trigonal ordered In0.75Ga0.125Al0.125N (P3m1) by MACE-MPA-0 (machine-learned potential) → formation energy -0.21 eV/atom
monoclinic ScCu2GaO4 (P2/m) by vdW-DF-C09 → formation energy -1.97 eV/atom
orthorhombic NbTiSe4 (Pmn21) by LAK (remark: doubtful: it includes the strain energy of another functional's geometry) → formation energy -0.88 eV/atom
hexagonal TaFeGe (P-62m) by PBE+rVV10L (remark: doubtful: it includes the strain energy of another functional's geometry) → formation energy -0.28 eV/atom
trigonal TiMo3CN3 (P3m1) by GGA-PBEsol → formation energy -0.83 eV/atom
tetragonal Zn3S2Se (I-4m2) by GGA-PBEsol → formation energy -0.77 eV/atom
CoNiSi4 (R-3m) by LDA (remark: doubtful: it includes the strain energy of another functional's geometry) → formation energy -0.58 eV/atom
monoclinic CdNSe3 (C2/m) by LDA → formation energy 0.23 eV/atom